{"compound": "Ga₃AlP₂Sb₂", "space_group": "R3m", "system": "+1.2% strain applied along the [112̄0] axis", "method": "PBEsol", "E(ε) − E(0) [meV per atom]": 0.846, "stress along the uniaxial loading direction (positive for tension) [GPa]": 1.010}
{"compound": "K2NiF4-type Ca₂SiO₄", "system": "+2% (100) biaxial strain", "method": "PBEsol", "E(ε) − E(0) [meV per atom]": 8.209, "average in-plane stress (σxx + σyy)/2 (tensile > 0) [GPa]": 6.109}
{"compound": "K₂NaLiSSe", "space_group": "Pmm2", "system": "+0.5% (100) biaxial strain", "method": "r2SCAN", "E(ε) − E(0) [meV per atom]": 0.216, "average in-plane stress (σxx + σyy)/2 (tensile > 0) [GPa]": 0.266}
{"compound": "ScAlCO", "space_group": "P63mc", "system": "+1.6% uniaxial strain along [1-100]", "method": "PET-MAD-S 1.6 (machine-learned potential)", "E(ε) − E(0) [meV per atom]": 2.758, "stress along the uniaxial loading direction (positive for tension) [GPa]": 4.634}
{"compound": "ZrSSe", "space_group": "P3m1", "system": "+1% (0001) biaxial strain", "method": "vdW-DF", "E(ε) − E(0) [meV per atom]": 2.159, "average in-plane stress (σxx + σyy)/2 (tensile > 0) [GPa]": 1.264}
{"compound": "MgAg₂SnSe₄", "space_group": "P4̄2m", "system": "+3% strain along the [001] axis, no transverse cell relaxation", "method": "r2SCAN", "E(ε) − E(0) [meV per atom]": 4.676, "stress along the uniaxial loading direction (positive for tension) [GPa]": 1.794}
{"compound": "Mn2CoAl", "space_group": "F-43m", "system": "+3% shear strain between [110] and [001]", "method": "CHGNet 0.3.0 (machine-learned potential)", "E(ε) − E(0) [meV per atom]": 2.245, "τ [GPa]": 1.821}
{"compound": "diamond (C)", "system": "+2.4% (110) biaxial strain", "method": "AIREBO (force field)", "E(ε) − E(0) [meV per atom]": 25.50, "average in-plane stress (σxx + σyy)/2 (tensile > 0) [GPa]": 28.34}
{"compound": "CaBi₂HfO₆", "space_group": "R3", "system": "(0001) biaxial strain, ε∥ = -3.6%, ε⊥ = 0", "method": "r2SCAN", "remark": "doubtful: two programs disagree under PBEsol", "E(ε) − E(0) [meV per atom]": 34.94}
{"compound": "TeO3", "space_group": "R-3c", "system": "+1.6% uniaxial strain along [0001]", "method": "r2SCAN", "E(ε) − E(0) [meV per atom]": 2.009, "stress along the uniaxial loading direction (positive for tension) [GPa]": 3.609}
{"compound": "MgZn2S2Se", "space_group": "I-4m2", "system": "+1.5% shear strain between [110] and [001]", "method": "PBEsol", "E(ε) − E(0) [meV per atom]": 0.540, "τ [GPa]": 0.537}
{"compound": "CdZn3Se4", "space_group": "R3m", "system": "+2.4% biaxial strain in the (11-20) plane", "method": "r2SCAN+D3(BJ)", "E(ε) − E(0) [meV per atom]": 9.633, "average in-plane stress (σxx + σyy)/2 (tensile > 0) [GPa]": 2.670}
{"compound": "Al5PSb4", "space_group": "I-4", "system": "-1.2% biaxial strain in the (001) plane", "method": "PET-OMAD-S (machine-learned potential)", "E(ε) − E(0) [meV per atom]": 2.085, "average in-plane stress (σxx + σyy)/2 (tensile > 0) [GPa]": -1.027}
{"compound": "Ag₅Al", "space_group": "P4/mmm", "system": "-1.5% strain applied along the [100] axis", "method": "PET-OMAD-S (machine-learned potential)", "E(ε) − E(0) [meV per atom]": 1.251, "stress along the uniaxial loading direction (positive for tension) [GPa]": -1.681}
{"compound": "Hg3In3As2PSe3", "space_group": "Cm", "system": "+4.5% biaxial strain in the (010) plane", "method": "PET-MAD-S 1.6 (machine-learned potential)", "E(ε) − E(0) [meV per atom]": 34.09, "average in-plane stress (σxx + σyy)/2 (tensile > 0) [GPa]": 4.118}
{"compound": "GaAl₅PAs₅", "space_group": "P3m1", "system": "+2.4% (0001) biaxial strain", "method": "SCAN", "E(ε) − E(0) [meV per atom]": 13.65, "average in-plane stress (σxx + σyy)/2 (tensile > 0) [GPa]": 4.048}
{"compound": "wurtzite CdS", "space_group": "P63mc", "system": "-2% uniaxial strain along [0001]", "method": "PBEsol", "E(ε) − E(0) [meV per atom]": 1.972, "stress along the uniaxial loading direction (positive for tension) [GPa]": -1.263}
{"compound": "Pt₃TeS₅", "space_group": "Cm", "system": "+3% strain applied along the [010] axis", "method": "BEEF-vdW", "remark": "doubtful: it relaxed to a cell whose proportions differ from the given one's by over 8%", "E(ε) − E(0) [meV per atom]": 7.243, "stress along the uniaxial loading direction (positive for tension) [GPa]": 3.477}
{"compound": "low-pressure Mg₃BN₃", "system": "+1.6% (101̄0) biaxial strain", "method": "PBEsol", "E(ε) − E(0) [meV per atom]": 3.503, "average in-plane stress (σxx + σyy)/2 (tensile > 0) [GPa]": 2.802}
{"compound": "K₂NaH₂F", "space_group": "Cm", "system": "-1.2% (001) biaxial strain", "method": "PBEsol", "E(ε) − E(0) [meV per atom]": 0.799, "average in-plane stress (σxx + σyy)/2 (tensile > 0) [GPa]": -0.594}
{"compound": "Al₂PAs", "space_group": "P4̄m2", "system": "-2.4% strain applied along the [001] axis", "method": "PET-MAD-S 1.6 (machine-learned potential)", "E(ε) − E(0) [meV per atom]": 2.882, "stress along the uniaxial loading direction (positive for tension) [GPa]": -1.751}
{"compound": "ScAuGe", "space_group": "F4̄3m", "system": "+0.8% strain applied along the [111] axis", "method": "r2SCAN", "E(ε) − E(0) [meV per atom]": 0.565, "stress along the uniaxial loading direction (positive for tension) [GPa]": 1.230}
{"compound": "In₂Al₂As₃Sb", "space_group": "R3m", "system": "+2% strain applied along the [11̄00] axis", "method": "PBEsol", "E(ε) − E(0) [meV per atom]": 2.125, "stress along the uniaxial loading direction (positive for tension) [GPa]": 1.362}
{"compound": "In₄AsSb₃", "space_group": "Pmm2", "system": "+2% (001) biaxial strain", "method": "PET-OMat-S (machine-learned potential)", "E(ε) − E(0) [meV per atom]": 4.285, "average in-plane stress (σxx + σyy)/2 (tensile > 0) [GPa]": 1.015}
{"compound": "Ga₂S₂Se", "space_group": "Cc", "system": "(001) biaxial strain, ε∥ = -3%, ε⊥ = 0", "method": "r2SCAN", "E(ε) − E(0) [meV per atom]": 11.32, "average in-plane stress (σxx + σyy)/2 (tensile > 0) [GPa]": -2.880}
{"compound": "monoclinic NiP2", "space_group": "C2/c", "system": "+3% biaxial strain in the (010) plane, other dimensions held", "method": "vdW-DF-cx", "E(ε) − E(0) [meV per atom]": 22.62, "average in-plane stress (σxx + σyy)/2 (tensile > 0) [GPa]": 7.766}
{"compound": "Ba2Cu2Cd2S5", "space_group": "C2/m", "system": "-1% uniaxial strain along [001]", "method": "r2SCAN", "E(ε) − E(0) [meV per atom]": 0.465, "stress along the uniaxial loading direction (positive for tension) [GPa]": -0.655}
{"compound": "Nb₅Pd", "space_group": "Cmmm", "system": "+1% (010) biaxial strain", "method": "PET-OMat-S (machine-learned potential)", "E(ε) − E(0) [meV per atom]": 2.148, "average in-plane stress (σxx + σyy)/2 (tensile > 0) [GPa]": 1.937}
{"compound": "hexagonal WSi2", "space_group": "P6222", "system": "-0.8% uniaxial strain along [11-20]", "method": "N12", "E(ε) − E(0) [meV per atom]": 1.072, "stress along the uniaxial loading direction (positive for tension) [GPa]": -2.993}
{"compound": "hcp Au", "system": "+1% strain along the [112̄0] axis, no transverse cell relaxation", "method": "OFR2", "remark": "doubtful: the k-mesh, or the interpolation on it, may be too coarse", "E(ε) − E(0) [meV per atom]": 1.260, "stress along the uniaxial loading direction (positive for tension) [GPa]": 2.324}
{"compound": "BaSr₃Mg₂As₄", "space_group": "Cm", "system": "+1.5% strain along the [001] axis, no transverse cell relaxation", "method": "r2SCAN", "E(ε) − E(0) [meV per atom]": 1.316, "stress along the uniaxial loading direction (positive for tension) [GPa]": 0.932}
{"compound": "TaPt", "space_group": "Cmcm", "system": "+3% biaxial strain in the (010) plane", "method": "PET-OMAD-S (machine-learned potential)", "E(ε) − E(0) [meV per atom]": 33.05, "average in-plane stress (σxx + σyy)/2 (tensile > 0) [GPa]": 10.68}